First-principles data

crystal & space group & system & theory & remark & result \\
\hline
gas-phase dissociation Hf(NMe2)3(OAc)⁺ → Hf(NMe2)3 + OAc⁺ (rearranged) & - & - & ωB97M-V//ωB97X-D3(BJ) & not checked against measurements & dissociation energy at 0 K 6.82 eV \\
amorphous 2:1:2 indium-gallium-zinc oxide & - & O atom (bonded to 1 In, 2 Ga and 1 Zn; 3.33 Å from the defect) at an O vacancy (charge +2; the missing O was bonded to 2 In and 1 Ga; nearest metals Ga at 2.0 Å, In at 2.4 Å, In at 2.4 Å, Zn at 3.1 Å and Ga at 3.3 Å) & HSE06 on r²SCAN geometries & such values missed their lab check; a learned potential made the glass & quadrupole coupling C_Q of ¹⁷O 1.35 MHz \\
hexagonal BN & - & oxygen–vacancy complex (O$_{\mathrm{N}}$–Va$_{\mathrm{B}}$), at the measured lattice, charge -1, spin 1/2, about C2v symmetry, nucleus: B with 3 N at 1.44 to 1.46 Å, 3.8 Å from the atom with the most spin, mean of 2 alike & r²SCAN on HSE06 geometries & - & quadrupole coupling eQVzz/h of ¹¹B 3.70 MHz; net spin on the atom (in its Voronoi cell) 0.004 electrons \\
rhombohedral LaAlO$_3$ & - & nitrogen–silicon complex (N$_{\mathrm{O}}$–Si$_{\mathrm{Al}}$), lowest-energy configuration for each charge state & DD-r²SCAN & rough, as the host's stress is far from linear; not checked against measurements & relaxation volume (charge +1, Fermi level at the valence band top) -2.3 Å³; relaxation volume (charge +1, Fermi level at the conduction band bottom) -3.6 Å³ \\
protolysis reaction Al(CH$_3$)$_2$Cl(g) + CH$_3$C(O)OH(g) → Al(CH$_3$C(O)O)(CH$_3$)$_2$(g) + HCl(g) & - & - & ωB97X-D3(BJ) & - & Al-O distance (new bond in the first product) 1.92 Å; Al-O Mayer bond order (new bond in the first product) 1.21; Hirshfeld charge on the Al in the first product 0.55 e; H-Cl distance (new bond in the second product) 1.28 Å; H-Cl Mayer bond order (new bond in the second product) 0.99 \\
shorted FeCAP made of (111)-oriented Pca21 ZrO$_2$ and Co(0001) electrodes & - & 6 cation layers, hexagonal close-packed Co strained into lattice match with the film, sharp-interface monodomain model, P relative to Fm-3m fluorite & r²SCAN+rVV10 & not checked against measurements; an electrode reconstructed & out-of-plane zero-field polarization of the structure in the film's middle (counted from cubic fluorite) 32.1 μC/cm²; electric displacement field in the film's middle 32.2 μC/cm²; out-of-plane strain in the film's middle (relative to the bulk at the same in-plane lattice) 0.0 % \\
reaction Cu(hfac)2(g) + 3 (CH3)3CNH2(g) → Cu(s) + Hhfac(g) + 3 CH3C(CH2)CH3(g) + 3 HCN(g) + 2 CO(g) + 6 HF(g) & - & Hhfac: hexafluoroacetylacetone (enol), hfac: hexafluoroacetylacetonate & rev-vdW-DF2 & this method missed its lab check, putting depositions too far uphill & electronic reaction energy 6.42 eV; reaction free energy with each gas at 1 bar (200 °C) -2.96 eV; reaction free energy with each gas at 1 bar (300 °C) -4.71 eV; reaction free energy with each gas at 1 bar (400 °C) -6.46 eV \\
β-Ga2O3 & C2/m & Be on Ga's site next to Li on Ga's site, charge -2, spin 1/2, on the Ga site with 4 O at a mean 1.84 Å and the Ga site with 6 O at a mean 2.00 Å, about C1 symmetry, nucleus: Ga with 4 O at 1.82 to 1.86 Å, 3.57 Å from the atom with the most spin & DD-PBE0 on HSE06 geometries & the isotropic part lacks core polarization & isotropic ⁶⁹Ga hyperfine coupling a -7.40 MHz; axial ⁶⁹Ga hyperfine coupling b (A∥ = a + 2b) 0.38 MHz \\
amorphous 1:1:2 indium-gallium-zinc oxide & - & O atom (bonded to 1 In, 1 Ga and 2 Zn; 3.27 Å from the defect) at an O vacancy (charge 0; the missing O was bonded to 1 Ga and 2 Zn; nearest metals Zn at 1.6 Å, Ga at 1.6 Å, Zn at 2.1 Å, Zn at 3.3 Å and Ga at 3.3 Å) & LAK on r²SCAN geometries & such values missed their lab check; a learned potential made the glass; includes a lasting rearrangement of the glass & quadrupole coupling C_Q of ¹⁷O -2.25 MHz \\
ScAl & Pm-3m, No. 221 & unsupported 0.49-nm-thick nanosheet with (111) faces, made, 5 atomic planes, top and bottom surfaces terminated by aluminum & RPBE on rescaled r²SCAN geometries & not checked against measurements; partly reconstructed from the ideal cut & excess energy over the bulk crystal (0 K, surplus atoms referred to Al metal) 0.708 eV/atom; excess energy per nominal surface area (0 K, surplus atoms referred to Al metal) 1.41 J/m² \\
WSe$_2$ & - & PKA on the W sublattice, 2H, bonded to 6 Se, 150-atom periodic cell, 0 K, lattice optimised with r2SCAN+rVV10, four-index PKA direction [-1 0.5 0.5 0.29], 24° from the closest bond, path 1.0 Å from the Se atom lying 2.3 Å ahead, E$_R$ = 35.7 eV (single run) & r²SCAN molecular dynamics & - & kinetic energy of the struck atom (at 1056.88 fs) 0.22 eV; kinetic energy of the struck atom (at 1589.38 fs) 0.18 eV \\
corundum (Al$_2$O$_3$) & - & hafnium–vacancy complex (Hf$_{\mathrm{Al}}$–Va$_{\mathrm{O}}$), charge -1, spin 1, about C1 symmetry, nucleus: O with 4 Al at 1.82 to 2.07 Å, 3.05 Å from the atom with the most spin & r²SCAN on HSE06 geometries & the ground state is unsure; in a test radical the isotropic part was over 25% off the all-electron value & isotropic ¹⁷O hyperfine coupling a -40.9 MHz; axial ¹⁷O hyperfine coupling b (A∥ = a + 2b) -3.69 MHz \\